compound; symmetry; case; theory; density of states within about 0.4 eV of the Fermi level [states/eV per atom]
Ti6PdIn; Pm-3; neutral In vacancy defect (VIn), 32 atoms per supercell; r2SCAN+SOC; 1.263
YIrSi; Pnma; -; DFT-PBEsol; 0.438